DFT results

r²SCAN on r²SCAN+rVV10 geometries predicts that one CO molecule in silicon oxycarbide (amorphous, 9 at% C, 0 at% H, model formula Si42C10O64) (energetically preferred site in one glass model, centered 3.07 Å from the nearest atom of the unperturbed network, closest approach C–O at 2.94 Å) (remark: not checked against measurements; the glass is a bond-switching model; for the intact gas, which may also react with the glass) has a solution energy (from the free gas, negative if bound) of -0.11 eV.
binary-encounter-Bethe (BEB) theory on Hartree-Fock orbitals with an ωB97M-V threshold gives gaseous XeF4 (name: xenon tetrafluoride) (remark: not checked against measurements) a total electron-impact ionization cross section at 15 eV of 0.0784 Å², a total electron-impact ionization cross section at 20 eV of 0.667 Å², a total electron-impact ionization cross section at 30 eV of 2.87 Å², a total electron-impact ionization cross section at 50 eV of 5.50 Å², a total electron-impact ionization cross section at 70 eV of 6.67 Å² and a total electron-impact ionization cross section at 100 eV of 7.25 Å².
RPBE//rev-vdW-DF2 predicts that the reaction CHCHCHCHCH* → CHCHCH* + C2H2* on Cu(111) has an activation barrier from the adsorbed reactant of 1.41 eV.
HSE06 gives P42/nmc-phase Hf0.5Zr0.5O2 with 6.25% Y cation substitution, charge-compensated by vacancies on 1.56% of O sites, plus uncompensated vacancies on another 1.56% of O sites (no applied stress, one SQS realization with cell contents Hf15Zr15Y2O62) (remark: not checked against measurements) a calculated band gap (counting any defect levels) of 2.30 eV.
RPBE//rev-vdW-DF2 gives adsorbed layer of O atoms on Si-terminated Mo3Si(110) (surface cell area 1.35 nm²) (remark: not checked against measurements; lies above a mixture of thinner and denser layers in rev-vdW-DF2) a mean formation energy per adsorbate (3.0 per nm², against O2(g)) of -2.73 eV, a mean formation energy per adsorbate (5.9 per nm², against O2(g)) of -2.74 eV and a mean formation energy per adsorbate (8.9 per nm², against O2(g)) of -2.73 eV.
HSE06 (partly with r²SCAN force constants) + T-matrix and Boltzmann transport gives H on Sb's site in zinc-blende GaSb (space group F-43m) (charge -2, H relaxed off the site, like an interstitial beside a vacancy, no free-carrier scattering, 1e20 defects/cm³) (remark: the same calculation in r2SCAN missed its lab check on dopants that give free carriers; the defect's scattering is probably a little low; from a small supercell, whose images affect the defect strongly; rough, as an atom is too loosely held to be harmonic) a lattice thermal conductivity at 300 K (with only the defect's force-constant change) of 8.75 W/(m K).
r²SCAN+rVV10 predicts that a free-standing (111) film of 4 cation layers cut from polar orthorhombic (Pca21) ZrO2 (polar axis c, bare) (remark: not checked against measurements; the k-mesh can miss a band edge) has an ionisation energy (polarization's positive face) of 6.11 eV, an ionisation energy (polarization's negative face) of 7.17 eV, an electron affinity (polarization's positive face) of 2.85 eV, an electron affinity (polarization's negative face) of 3.91 eV and a calculated band gap (counting any surface states) of 3.26 eV.
r2SCAN gives an In atom (neighbours O at 2.07, 2.13, 2.16, 2.17 and 2.22 Å; nearest metal Ga at 2.97 Å; 5.39 Å from the defect) at an O vacancy holding one H (charge 0; as H on metal; the missing O was bonded to 2 Ga and 1 Zn; nearest metals Zn at 1.4 Å, Ga at 1.9 Å, Ga at 2.3 Å, Zn at 3.1 Å and Zn at 3.7 Å) in a-InGaZnO (In:Ga:Zn = 1:3:2) (remark: a learned potential made the glass; this form is never the stable one in HSE06) a net s spin on the atom (in its PAW sphere) of 0.001 electrons, a net p spin on the atom (in its PAW sphere) of 0.001 electrons and a net d spin on the atom (in its PAW sphere) of 0.001 electrons.
HSE06 gives tantalum replacing yttrium in yttrium aluminum garnet (Al5Y3O12) a zero phonon line (hole capture at charge +1) of 3.53 eV, a relaxation energy (hole capture at charge +1) of 0.98 eV, a mean phonon energy (hole capture at charge +1) of 79 meV, a lower bound on the Huang Rhys factor (hole capture at charge +1) of 12.5, a classical barrier to nonradiative capture (hole capture at charge +1) of 1.65 eV and an emission peak if radiative (hole capture at charge +1) of 2.55 eV.
LDA predicts that an antiparallel bilayer of SnS2 midway between AbC AcB and AbC BaC stacking (under a vertical pressure of 2 GPa, sites lettered from the bottom, anions in capitals) (remark: not checked against measurements) has an energy (enthalpy) relative to AbC AcB stacking of 43.97 meV per unit cell and an interlayer spacing between the facing atomic planes of 2.681 Å.
rev-vdW-DF2 predicts that the reaction SiCH3* + H* → CH4* + Si* on Co(0001) (remark: not checked against measurements) has a reaction energy (each species adsorbed separately) of 0.76 eV.
rev-vdW-DF2//r²SCAN+rVV10 gives the reaction Ru* + 2 HCl(g) + 2 PMe3(g) → RuCl2(PMe3)2(g) + H2(g) at the added Ru atom (originally bonded to 3 Ru) on Ru(0001) with an adatom (1.57 nm² cell) (remark: not checked against measurements; its electronic state is in doubt) an overall reaction energy per atom removed of -2.83 eV.
PBE0-D3(BJ)//ωB97X-D3(BJ) predicts that the gas-phase dissociative electron attachment e⁻ + SiMe3(OMe) → SiMe3⁻ + OCH3 (remark: not checked against measurements) has a thermochemical threshold energy at 0 K of 4.02 eV.
r²SCAN ΔSCF predicts that a Ga atom (with a share of the trapped electrons; neighbours O at 1.87, 1.88 and 1.92 Å; nearest metal In at 2.54 Å; 1.44 Å from the defect) at an O vacancy (charge 0; the missing O was bonded to 1 In and 2 Ga; nearest metals Ga at 1.4 Å, Ga at 2.0 Å, In at 2.1 Å, Ga at 3.4 Å and Ga at 3.4 Å) in amorphous indium gallium oxide with an atomic In:Ga ratio of 1:2 (remark: not checked against measurements; a learned potential made the glass) has a core-level Ga 2p binding-energy shift (relative to its element's mean in the defect-free film) of 0.06 eV.
PBEsol gives a single Ir adatom at a B step (with a triangular microfacet) of Rh(111) (remark: the same calculation in r2SCAN+rVV10 missed its lab check on barriers; the adatom is metastable, as it's lower once it enters or rearranges the surface) a hopping barrier on the upper terrace of 0.271 eV, a hopping barrier along the step's foot of 0.857 eV, a barrier for descending the step by a hop, from its upper edge of 0.562 eV, a Ehrlich-Schwoebel barrier by a hop (descent saddle less terrace saddle) of 0.308 eV, a barrier for descending the step by exchange, from its upper edge of 0.087 eV and a Ehrlich-Schwoebel barrier by exchange (descent saddle less terrace saddle) of -0.168 eV.
r²SCAN on r²SCAN+rVV10 geometries predicts that a C atom (bonded to H and 2 C, and to In of the surface) of intact adsorbed MgCp2 on InGaZnO4 (amorphous, 6.9 surface OH per nm²) (adsorbed at a surface density of 0.86 × 10¹⁴ per cm²) (remark: one small patch, and a learned potential made the glass; the surface is metastable, as it has a lower form; partly dissociated, with a bond stretched by over 18%; a bond of the surface opens) has a Bader charge of C (ground state) of -0.29 e, a Bader charge of C (with the core hole, counting its charge) of -1.27 e and an adsorbate's gain of Bader electrons with the core hole (which overstates the charge transfer) of 0.28.